DFT results

Formula	Case	Method	Remark	O 1s XPS binding energy shift (initial-state approximation) referenced to the mean of all O sites in the defect-free film [eV]	Initial-state O 1s core-level binding energy shift relative to the same atom in the defect-free structure [eV]
low-density a-InGaZnO4 (ρ = 4.75 g/cm³)	O atom (bonded to 1 In and 2 Ga; 3.98 Å from the defect) at an O vacancy holding two H (charge +2; as one H on metal and a hydroxyl; the missing O was bonded to 2 In and 1 Ga; nearest metals Ga at 1.7 Å, In at 2.0 Å, In at 2.4 Å, Ga at 3.3 Å and Zn at 3.8 Å)	DFT-r2SCAN	not checked against measurements; a learned potential made the glass; without the cell's charged background, about 0.2 eV higher per unit of positive charge; with the core hole its sign may differ	0.15	-0.02
amorphous In-Ga-O with In:Ga = 1:1	O atom (bonded to 3 In and 1 Ga; 3.51 Å from the defect) at interstitial H (charge +1; as a hydroxyl; nearest metals Ga at 2.4 Å, In at 2.7 Å, Ga at 2.8 Å, In at 2.9 Å and In at 3.1 Å)	DFT-r2SCAN	not checked against measurements; a learned potential made the glass; includes a lasting rearrangement of the glass; without the cell's charged background, about 0.2 eV higher per unit of positive charge; with the core hole its sign may differ	0.82	0.07
amorphous indium gallium zinc oxide with an atomic ratio of In:Ga:Zn = 2:1:3	O atom (bonded to 2 In and 2 Zn; 3.06 Å from the defect) at an O vacancy holding one H (charge -1; as H on metal; the missing O was bonded to 1 In, 2 Ga and 1 Zn; nearest metals Ga at 1.3 Å, In at 1.7 Å, Zn at 2.7 Å, Ga at 3.1 Å and Zn at 3.3 Å)	DFT-r2SCAN	not checked against measurements; a learned potential made the glass; metals trap two of the electrons, and in HSE06 such forms are almost never as stable as charge +1; without the cell's charged background, about 0.2 eV higher per unit of positive charge; with the core hole its sign may differ	-0.04	-0.12
amorphous indium gallium zinc oxide with an atomic ratio of In:Ga:Zn = 2:1:2	O atom (bonded to 3 In and 1 Zn; 3.23 Å from the defect) at interstitial H (charge +1; as a hydroxyl; nearest metals Zn at 2.5 Å, Zn at 2.6 Å, In at 2.8 Å, Zn at 2.9 Å and Zn at 3.0 Å)	DFT-r2SCAN	not checked against measurements; a learned potential made the glass; without the cell's charged background, about 0.2 eV higher per unit of positive charge; with the core hole its sign may differ	0.33	0.13